First-principles data

InAs, O_As defect, defects of charge +1 at 1 × 10²⁰ cm⁻³, no scattering by free electrons or holes
functional: r2SCAN + T-matrix and Boltzmann transport
remark: this method missed its lab check on dopants that give free carriers; the defect's scattering is probably a little low; the host's gap nearly or wholly closes in this functional; rough, as an atom is too loosely held to be harmonic
mean phonon-defect scattering rate at 0.5 THz (force-constant perturbation only): 21 ns⁻¹
mean phonon-defect scattering rate at 1 THz (force-constant perturbation only): 16 ns⁻¹
mean phonon-defect scattering rate at 1.5 THz (force-constant perturbation only): 37 ns⁻¹
mean phonon-defect scattering rate at 2 THz (force-constant perturbation only): 67 ns⁻¹

hydrogenated amorphous SiCN with 39 atomic percent hydrogen (simulated as Si36N22C28H54), one Ne atom, guest stationary in the most stable position of one cell, its centre 2.33 Å from the nearest atom of the empty glass, nearest guest–host pair Ne–H at 2.34 Å
functional: r2SCAN+rVV10
remark: the glass is a bond-switching model
highest harmonic frequency of the guest (host atoms fixed): 70 cm^-1
2nd highest harmonic normal-mode frequency of the gas species with the glass network fixed: 60 cm^-1
3rd highest harmonic eigenfrequency of the guest with the glass immobilised: 50 cm^-1

GaInZnO4 (R3m), Pt_In defect, orientationally averaged, ordered configuration, 1×10²⁰ cm⁻³ defects in the +1 charge state, without scattering by free carriers
functional: HSE06 (partly with r2SCAN force constants) + T-matrix and Boltzmann transport
remark: the same calculation in r2SCAN missed its lab check on dopants that give free carriers; the defect's scattering is probably a little low; the real, disordered material conducts heat much less well
κL at 200 K: 38.6 W/(m K)
κL at 400 K: 16.6 W/(m K)
κL at 600 K: 10.6 W/(m K)

HBr adsorbed on bare hexagonal La2O3(0001), coverage 0.83 per nm², reacted: split into Br (on La) and H (on O), 1 Br-H bond opened
functional: HSE06-D3//r2SCAN+rVV10
remark: not checked against measurements; other products may be lower
adsorption energy with surface reaction, referenced to the gas-phase molecule (exothermic negative): -2.33 eV

Zr adatom on Al-terminated L12 Al3Zr(110), bulk-truncated surface, most stable termination
functional: r²SCAN
remark: not checked against measurements; uses lower magnetic states in which it wasn't relaxed
harmonic TST attempt frequency for the [001] hop: 94 THz
imaginary frequency at the top of the migration barrier along [001], given as a positive number: 2.2 THz

bixbyite In2O3, S_O defect
functional: r²SCAN
Bader charge of the S atom in charge state +6: 2.57 e
Bader charge of the S atom in charge state +4: 1.20 e
Bader charge of the S atom in charge state +2: -0.10 e
Bader charge of the S atom in charge state 0: -0.98 e

a-HfO2 slab with 6.7 surface OH per nm², reaction O-[C6H11]* + Hf(NMe2)4 → O-Hf(NMe2)3* + [C6H11]NMe2 (Hf(NMe2)4 = tetrakis(dimethylamido)hafnium) at a full inhibitor layer of 3-hexyne (bound by hexyne + H* → C6H11*; 2.5 per nm²), less one molecule per cell,, slab cell with a surface area of 1.19 nm²
functional: r2SCAN+rVV10
remark: an unconfirmed saddle; one patch of a glass that a learned potential made
Bader charge of the reacting O atom at the transition state: -1.20 e
Bader charge of the reacting C atom at the transition state: 0.38 e
Bader charge of the reacting Hf atom at the transition state: 2.48 e
Bader charge of the reacting N atom at the transition state: -1.08 e

a-SiO2 slab with 4.1 surface OH per nm², reaction [C5H15N2Si]* + Ru(tmm)(CO)3 → [C5H15N2Si]Ru(tmm)(CO)2* + CO (Ru(tmm)(CO)3 = tricarbonyl(trimethylenemethane)ruthenium) at a full inhibitor layer of tris(dimethylamino)(methyl)silane (bound by SiMe(NMe2)3 + H* → SiC5H15N2* + C2H7N; 1.4 per nm²), slab cell with a surface area of 1.45 nm²
functional: r2SCAN+rVV10
remark: an unconfirmed saddle; one patch of a glass that a learned potential made; the slab has a lower form
Bader charge of the reacting N atom at the transition state: -1.46 e
Bader charge of the reacting Ru atom at the transition state: 0.86 e
Bader charge of the reacting C atom at the transition state: 1.11 e

gas-phase dissociative ionization e⁻ + ZnEt(iPr) → ZnEt⁺ + iPr + 2 e⁻
functional: r2SCAN-D4//ωB97X-D3(BJ)
remark: not checked against measurements
thermochemical reaction threshold ΔE(0 K): 9.42 eV

AlN(10-10), with one NH2 on each top Al and one H on each top N, after replacing 4.3 NH2 per nm² by F, A = 0.93 nm² per surface cell
functional: r2SCAN+rVV10
change in the vacuum level from the unmodified surface, with potentials aligned deep in the slab: 1.40 eV

amorphous Al2O3 with 7.2 OH per nm², reaction O-[C4H12NSi]* + AlMe2(OiPr) → O-AlMe(OiPr)* + [C4H12NSi]Me (AlMe2(OiPr) = isopropoxodimethylaluminium) at a full inhibitor layer of bis(dimethylamino)dimethylsilane (bound by SiMe2(NMe2)2 + H* → SiC4H12N* + C2H7N; 1.8 per nm²), less one molecule per cell,, 1.11 nm² cell
functional: HSE06-D3(BJ)//r2SCAN+rVV10
remark: not checked against measurements; from a constrained structure, not a true saddle; one patch of a glass that a learned potential made; other bonds change too; the slab has a lower form
ΔE‡ relative to the separated reactants: -0.80 eV
surface reaction barrier starting from the adsorbed state: 1.74 eV

MoBr adsorbed on the Mo (110) facet
functional: rev-vdW-DF2
remark: some starts fell apart, so it may be short-lived
d_min(Mo_ads-Mo_surf): 2.40 angstrom
shortest adsorbate-to-substrate Br–Mo bond distance: 2.65 angstrom
d_Mo–Br of the adsorbed species: 2.66 angstrom

CdI2-type HfS2, W_i defect
functional: HSE06
remark: a lower state may be missing; a less sure level; this method missed its lab check on levels
ZPL (e⁻ capture at q = +3): 0.95 eV
dFC (electron capture, initial charge state +3): 0.37 eV
mean phonon energy ħω for electron capture at q = +3: 21 meV
Huang–Rhys factor (lower bound) for electron capture in the +3 charge state: 18.1
classical activation energy for non-radiative electron capture by a centre of charge +3: 0.22 eV
peak photon energy emitted if electron capture by the +3 charge state is radiative: 0.57 eV

Ce-substituted ZrO2 with the tetragonal P42/nmc structure and an Ce cation fraction of 6.25%, -1% biaxial strain relative to the polar phase's (111) plane, lowest-energy orientation for this phase, one Zr30Ce2O64 SQS cell
functional: r2SCAN+rVV10
effective coordination of Ce atoms: 7.6
average bond length of Ce: 2.290 angstrom
effective coordination of Zr atoms: 6.7
average bond length of Zr: 2.156 angstrom
effective coordination of O atoms: 3.4
average bond length of O: 2.163 angstrom

the gas-phase dissociative electron attachment e⁻ + SiMe2(SiMe3) → SiMe2 + SiMe3⁻
functional: r2SCAN-D4//ωB97X-D3(BJ)
remark: not checked against measurements
thermochemical reaction threshold ΔE(0 K): 1.83 eV

the gas-phase reaction [ZnH(OtBu)]2 → 2 ZnH(OtBu)
functional: a collision-limit estimate on PBE0-D3(BJ)
remark: not checked against measurements
upper-limit estimate of log10(k∞ / s⁻¹) at T = 200 °C: 1.1
upper-limit estimate of log10(k∞ / s⁻¹) at T = 300 °C: 4.3
upper-limit estimate of log10(k∞ / s⁻¹) at T = 400 °C: 6.5

clean Si(001)-2×1 at an in-plane strain of −1.5%, reaction Pb (adatom) + Si (top layer) → Pb (top layer) + Si (adatom) (incorporation of an adatom), lateral cell area of 2.29 nm²
functional: HSE06-D3(BJ)//r2SCAN+rVV10
remark: not checked against measurements
incorporation energy E_inc, negative for favourable incorporation: 0.41 eV

O vacancy with 2 added F atoms near the amorphous Al2O3/bixbyite In2O3(001) interface, depth in a-Al2O3 = 1.2 Å, relative to interface 1
functional: HSE06
remark: one site in one model; a lower structure may be missing; not checked against measurements
binding energy (positive if bound) relative to 2 free F atoms (Fermi level at the VBM of bixbyite In2O3): 3.57 eV
binding energy (positive if bound) relative to 2 free F atoms (Fermi level at mid-gap of bixbyite In2O3): 6.17 eV
binding energy (positive if bound) relative to 2 free F atoms (Fermi level at the CBM of bixbyite In2O3): 8.77 eV

rock-salt AlN doped with 25 at.% Gd (cation basis), fully relaxed, single Al36Gd12N48 SQS
functional: LDA
remark: the same calculation in HSE06 missed its lab check; 4f levels left out
calculated VBM–CBM gap (counting any defect levels): 1.63 eV

amorphous Si3N4 with 4.3 NH2 and 4.3 NH per nm², tris(tert-butoxy)(hydroxy)silane adsorbed, 1.16 nm² cell
functional: transition-state theory on r2SCAN+rVV10
remark: not checked against measurements; crowded by its periodic images; one patch of a glass that a learned potential made; the slab has a lower form
Arrhenius activation energy for molecular desorption (250 °C): 1.35 eV
log₁₀ of the Arrhenius prefactor for desorption of the intact molecule, in s⁻¹, at 250 °C: 19.6
log10(k_des/s⁻¹) for molecular desorption at 150 °C: 3.5
log10(k_des/s⁻¹) for molecular desorption at 250 °C: 6.6
log10(k_des/s⁻¹) for molecular desorption at 350 °C: 8.7
log10(k_des/s⁻¹) for molecular desorption at 450 °C: 10.2

a-GaZnO (Ga:Zn = 5:1), Ga atom (bonded to 5 O; 2.39 Å from the defect) at interstitial H (charge +1; as a hydroxyl; nearest metals Ga at 2.3 Å, Ga at 2.4 Å, Zn at 2.4 Å, Ga at 2.7 Å and Ga at 2.8 Å)
functional: r²SCAN
remark: such values missed their lab check; a learned potential made the glass
quadrupole interaction constant C_Q of the ⁷¹Ga nucleus: -21.4 MHz
asymmetry parameter of the nuclear quadrupole interaction: 0.50

Hf0.5Zr0.5O2, tetragonal, S.G. P42/nmc, cation sites 3.12% Sc and 3.12% Ta, fully relaxed, single Hf15Zr15ScTaO64 SQS
functional: r2SCAN+rVV10
⟨Z*⟩ of Sc: 4.05 e
⟨Z*⟩ of Hf: 5.33 e
⟨Z*⟩ of Zr: 5.40 e
⟨Z*⟩ of Ta: 6.20 e
⟨Z*⟩ of O: -2.68 e

reaction Ru(PhEt)(chd)* + O* → Ru(cyclo[C(CH2CH2)CHCHCHCHCH])(chd)* + OH* on Ru(10-15), PhEt: ethylbenzene, chd: 1,3-cyclohexadiene
functional: harmonic transition-state theory on rev-vdW-DF2
remark: this method missed its lab check on barriers; a bond is so stretched that an adsorbate may be little more than its pieces; the barrier may be far too high, as the path may not begin at the reactant's lowest pose
base-10 logarithm of the per-site forward rate constant in s⁻¹ at 200 °C and unit coverages: -5.8
base-10 logarithm of the per-site forward rate constant in s⁻¹ at 300 °C and unit coverages: -2.7
base-10 logarithm of the per-site forward rate constant in s⁻¹ at 400 °C and unit coverages: -0.6
log10 of the site-normalized backward rate constant in s⁻¹ at unit coverages, 300 °C: 0.7

NiSi (Pnma), free-standing 0.8 nm diameter [010] nanowire, Ni7Si7 per period, 14 atoms in total
functional: RPBE on rescaled r2SCAN geometries
remark: this method missed its lab check on elements' work functions; partly reconstructed from the ideal cut
workfunction ϕ: 4.43 eV